Calculated properties

| Compound | Symmetry | Method | Remark | Mixing energy relative to La<sub>2</sub>AuCuSe<sub>4</sub> and La<sub>2</sub>AgCuSe<sub>4</sub> in the Pma2 structure [meV atom⁻¹] |
|---|---|---|---|---|
| La<sub>4</sub>AgAuCu<sub>2</sub>Se<sub>8</sub> | P2, no. 3 | r2SCAN+D4 | doubtful: it includes the strain energy of another functional's geometry | 0.255 |